- reaction Ru(CH3)Cp(CO)2* + O* → Ru(CH2)Cp(CO)2* + OH* on Ru(0001): r²SCAN+rVV10//rev-vdW-DF2 (remark: the same calculation in rev-vdW-DF2 missed its lab check) activation barrier with respect to the separately adsorbed reactants 1.38 eV
- MoBr4 + Si → MoBr3 + SiBr reaction with all species adsorbed on Mo(110): rev-vdW-DF2 (remark: this method missed its lab check; the barrier may be far too high, as the path may not begin at the reactant's lowest pose; only an estimate, as no saddle converged; a reactant or product has no intact minimum) activation barrier with respect to the separately adsorbed reactants 1.58 eV